binary-encounter-Bethe (BEB) theory on G0W0 levels//ωB97X-D3(BJ) run on gaseous GeEt, name: ethylgermanium (remark: not checked against measurements) finished: total EI cross section (8 eV) = 0.271 Å², total EI cross section (10 eV) = 0.946 Å², total EI cross section (12 eV) = 1.75 Å², total EI cross section (15 eV) = 3.07 Å², total EI cross section (20 eV) = 5.55 Å², total EI cross section (30 eV) = 8.64 Å²
binary-encounter-Bethe (BEB) theory on G0W0 levels//ωB97X-D3(BJ) run on gaseous RhH(CO)2, name: dicarbonylhydridorhodium (remark: not checked against measurements) finished: total EI cross section (8 eV) = 0.00361 Å², total EI cross section (10 eV) = 0.518 Å², total EI cross section (12 eV) = 1.38 Å², total EI cross section (15 eV) = 2.73 Å², total EI cross section (20 eV) = 5.23 Å², total EI cross section (30 eV) = 9.07 Å²
binary-encounter-Bethe (BEB) theory on G0W0 levels//ωB97X-D3(BJ) run on gaseous Ta(NtBu), name: (tert-butylimido)tantalum (remark: not checked against measurements) finished: total EI cross section (8 eV) = 0.612 Å², total EI cross section (10 eV) = 1.90 Å², total EI cross section (12 eV) = 3.38 Å², total EI cross section (15 eV) = 6.06 Å², total EI cross section (20 eV) = 10.7 Å², total EI cross section (30 eV) = 16.5 Å²
binary-encounter-Bethe (BEB) theory on G0W0 levels//ωB97X-D3(BJ) run on gaseous AlEtCl, name: chloro(ethyl)aluminium (remark: not checked against measurements) finished: total EI cross section (8 eV) = 0.00453 Å², total EI cross section (10 eV) = 0.336 Å², total EI cross section (12 eV) = 0.815 Å², total EI cross section (15 eV) = 2.54 Å², total EI cross section (20 eV) = 5.78 Å², total EI cross section (30 eV) = 9.92 Å²
binary-encounter-Bethe (BEB) theory on G0W0 levels//ωB97X-D3(BJ) run on gaseous SiCl2(NEt2), name: dichloro(diethylamido)silicon (remark: not checked against measurements) finished: total EI cross section (8 eV) = 0.00298 Å², total EI cross section (10 eV) = 0.308 Å², total EI cross section (12 eV) = 0.857 Å², total EI cross section (15 eV) = 3.34 Å², total EI cross section (20 eV) = 8.88 Å², total EI cross section (30 eV) = 16.7 Å²
binary-encounter-Bethe (BEB) theory on G0W0 levels//ωB97X-D3(BJ) run on gaseous HfO(OH), name: hydroxooxohafnium (remark: not checked against measurements) finished: total EI cross section (8 eV) = 0.101 Å², total EI cross section (10 eV) = 0.498 Å², total EI cross section (12 eV) = 1.09 Å², total EI cross section (15 eV) = 2.43 Å², total EI cross section (20 eV) = 4.33 Å², total EI cross section (30 eV) = 6.62 Å²
binary-encounter-Bethe (BEB) theory on G0W0 levels//ωB97X-D3(BJ) run on gaseous Hf(iPr)(NMe2)3, name: tris(dimethylamido)(isopropyl)hafnium (remark: not checked against measurements) finished: total EI cross section (8 eV) = 0.0297 Å², total EI cross section (10 eV) = 1.36 Å², total EI cross section (12 eV) = 3.17 Å², total EI cross section (15 eV) = 7.34 Å², total EI cross section (20 eV) = 16.5 Å², total EI cross section (30 eV) = 29.4 Å²
binary-encounter-Bethe (BEB) theory on G0W0 levels//ωB97X-D3(BJ) run on gaseous MnH(CO), name: carbonylhydridomanganese (remark: not checked against measurements) finished: total EI cross section (8 eV) = 0.0754 Å², total EI cross section (10 eV) = 0.257 Å², total EI cross section (12 eV) = 0.741 Å², total EI cross section (15 eV) = 1.57 Å², total EI cross section (20 eV) = 3.08 Å², total EI cross section (30 eV) = 5.24 Å²
binary-encounter-Bethe (BEB) theory on G0W0 levels//ωB97X-D3(BJ) run on gaseous MnCp(CO)(OH2), name: aqua(carbonyl)(cyclopentadienyl)manganese (remark: not checked against measurements; a ground state's spin is unsure) finished: total EI cross section (8 eV) = 0.363 Å², total EI cross section (10 eV) = 1.20 Å², total EI cross section (12 eV) = 2.25 Å², total EI cross section (15 eV) = 4.32 Å², total EI cross section (20 eV) = 8.64 Å², total EI cross section (30 eV) = 15.2 Å²
binary-encounter-Bethe (BEB) theory on G0W0 levels//ωB97X-D3(BJ) run on gaseous Ir(PF3)2, name: bis(trifluorophosphine)iridium (remark: not checked against measurements) finished: total EI cross section (8 eV) = 0.00171 Å², total EI cross section (10 eV) = 0.526 Å², total EI cross section (12 eV) = 1.54 Å², total EI cross section (15 eV) = 3.03 Å², total EI cross section (20 eV) = 6.00 Å², total EI cross section (30 eV) = 11.5 Å²
binary-encounter-Bethe (BEB) theory on G0W0 levels//ωB97X-D3(BJ) run on gaseous Y(EtCp)3, name: tris(ethylcyclopentadienyl)yttrium (remark: not checked against measurements) finished: total EI cross section (8 eV) = 0.285 Å², total EI cross section (10 eV) = 2.59 Å², total EI cross section (12 eV) = 5.16 Å², total EI cross section (15 eV) = 12.0 Å², total EI cross section (20 eV) = 24.9 Å², total EI cross section (30 eV) = 43.2 Å²
binary-encounter-Bethe (BEB) theory on G0W0 levels//ωB97X-D3(BJ) run on gaseous NbH, name: niobium monohydride (remark: not checked against measurements) finished: total EI cross section (8 eV) = 0.301 Å², total EI cross section (10 eV) = 1.39 Å², total EI cross section (12 eV) = 2.68 Å², total EI cross section (15 eV) = 4.23 Å², total EI cross section (20 eV) = 5.93 Å², total EI cross section (30 eV) = 7.48 Å²
binary-encounter-Bethe (BEB) theory on Hartree-Fock orbitals with an ωB97M-V threshold run on gaseous RuMe, name: methylruthenium (remark: not checked against measurements) finished: total EI cross section (8 eV) = 0.143 Å², total EI cross section (10 eV) = 0.787 Å², total EI cross section (12 eV) = 1.59 Å², total EI cross section (15 eV) = 3.05 Å², total EI cross section (20 eV) = 5.31 Å²